We ran r2SCAN+D3(BJ)-ATM on the (100) orthorhombic TiIrO4 surface [Cmmm] (film thickness 12.7 Å) and found that its DOS within ~0.2 eV of EF is 0.444 states/eV per atom.
When the (100) tetragonal NaFeAs surface [P4/nmm] (film thickness 7.7 Å) is calculated with LDA (remark: doubtful), the DOS within ~0.2 eV of EF is 1.214 states/eV per atom.
We ran GGA-PBEsol on a (110) film of NaBi (about 12 Å thick ({100} on the underlying cubic axes), with Cd for the outermost Na) (remark: doubtful) and found that its DOS within ~0.2 eV of EF is 0.350 states/eV per atom.
We ran LDA on the (0001) surface of Cu3Sn [P63/mmc] (8.4 Å film) and found that its DOS within ~0.2 eV of EF is 0.275 states/eV per atom.
When the (010) surface of PtNiSi2 [Pmc21] (11.5 Å film) is calculated with r²SCAN, the DOS within ~0.2 eV of EF is 0.477 states/eV per atom.
When the (100) alpha-WP2 surface (film thickness 14.8 Å) is calculated with AM05, the DOS within ~0.2 eV of EF is 0.404 states/eV per atom.
We ran GGA-PBEsol on the (100) tetragonal SrCuZnGe2 surface [I-4m2] (film thickness 4.2 Å) (remark: doubtful) and found that its DOS within ~0.2 eV of EF is 0.374 states/eV per atom.
When the (110) tetragonal YPtZn surface [I4mm] (film thickness 7.5 Å) is calculated with GGA-PBEsol, the DOS within ~0.2 eV of EF is 0.538 states/eV per atom.